Computed values

crystal & system & method & remark & net charge on Al from ground-state IAO population analysis [e] \\
\hline
amorphous Al2O3 on amorphous SiO2 & Al atom (bonded to 4 O at 1.74 to 1.82 Å; 2.5 Å from the defect's centre; 0.1 Å into the amorphous Al2O3 from the interface) at interstitial H (charge +1; 1.9 Å into the amorphous SiO2 from the interface) in a stack & hybrid DFT (HSE06) & one small model of the interface & 1.44 \\
amorphous Al$_{2}$O$_{3}$/monolayer WSe$_{2}$ stack & Al atom (bonded to 5 O at 1.84 to 2.03 Å; 5.8 Å into the amorphous Al2O3 from the interface) in a stack & HSE06 on HSE06+D3(BJ) geometries & one small model of the interface & 1.32 \\
Al2O3 on Ga-terminated GaAs(001) & Al atom (bonded to 6 O at 1.78 to 2.25 Å; 4.3 Å into the amorphous Al2O3 from the interface) in a stack & hybrid DFT (HSE06) & one small model of the interface & 1.30 \\
amorphous Al$_{2}$O$_{3}$ layer on beta-Ga$_{2}$O$_{3}$($\bar{2}$01) & Al atom (bonded to 3 O at 1.75 to 1.77 Å and 1 F at 1.83 Å; bonded to the added F; 0.5 Å into the amorphous Al2O3 from the interface) at an O vacancy with added F (charge +1; 0.9 Å into the amorphous Al2O3 from the interface) in a stack & hybrid DFT (HSE06) & one small model of the interface; the glass has partly ordered & 1.39 \\
Al$_{2}$O$_{3}$ on InGaZnO$_{4}$ (both amorphous) & Al atom (bonded to 6 O at 1.88 to 2.20 Å; 0.6 Å into the amorphous Al2O3 from the interface) in a stack & hybrid DFT (HSE06) & one small model of the interface & 1.23 \\
Al$_{2}$O$_{3}$/GaN(0001) stack & Al atom (bonded to 3 O at 1.68 to 1.73 Å; 2.0 Å from the defect's centre; 4.6 Å into the amorphous Al2O3 from the interface at the Ga face (0001) of GaN) at an O vacancy (charge +2; 4.8 Å into the amorphous Al2O3 from the interface at the Ga face (0001) of GaN) in a stack & hybrid DFT (HSE06) & one small model of the interface; the glass has partly ordered; includes a wider rearrangement of the stack & 1.46 \\
Al$_{2}$O$_{3}$/InAs(001) stack (In-terminated substrate) & Al atom (bonded to 4 O at 1.75 to 1.77 Å; 1.9 Å into the amorphous Al2O3 from the interface) in a stack & hybrid DFT (HSE06) & one small model of the interface & 1.32 \\
SiO$_{2}$/Al$_{0.25}$Ga$_{0.75}$N (polar faces) & Al atom (bonded to 4 N at 1.89 to 1.92 Å; 5.9 Å into the Al0.25Ga0.75N from the interface at the metal face (0001) of Al0.25Ga0.75N) in a stack & hybrid DFT (HSE06) & one small model of the interface & 1.07 \\
amorphous Al2O3 on amorphous InGaZn4O7 & Al atom (bonded to 5 O at 1.74 to 2.09 Å; 5.4 Å into the amorphous Al2O3 from the interface) in a stack & hybrid DFT (HSE06) & one small model of the interface & 1.31 \\
Al2O3 on As-terminated In0.5Ga0.5As(001) & Al atom (bonded to 4 O at 1.72 to 1.88 Å; 1.8 Å into the amorphous Al2O3 from the interface) in a stack & hybrid DFT (HSE06) & one small model of the interface; the alloy is an ordered stand-in & 1.30 \\
Al2O3 on Al0.25Ga0.75N(0001) & Al atom (bonded to 3 O at 1.75 to 1.85 Å and 1 Al at 2.66 Å; 1.7 Å from the defect's centre; 4.6 Å into the amorphous Al2O3 from the interface at the Ga face (0001) of Al0.25Ga0.75N) at an O vacancy (charge 0; 4.8 Å into the amorphous Al2O3 from the interface at the Ga face (0001) of Al0.25Ga0.75N) in a stack & hybrid DFT (HSE06) & one small model of the interface; the glass has partly ordered; atoms move off their sites & 0.95 \\
amorphous Al2O3 on amorphous In3GaZn2O8 & Al atom (bonded to 4 O at 1.74 to 1.88 Å; 2.7 Å from the defect's centre; 5.0 Å into the amorphous Al2O3 from the interface) at an O vacancy with added N (charge +1; 5.2 Å into the amorphous Al2O3 from the interface) in a stack & hybrid DFT (HSE06) & one small model of the interface; includes a wider rearrangement of the stack & 1.36 \\
Al$_{2}$O$_{3}$ on (001) silicon & Al atom (bonded to 5 O at 1.78 to 1.97 Å; 1.9 Å into the amorphous Al2O3 from the interface) in a stack & hybrid DFT (HSE06) & one small model of the interface & 1.35 \\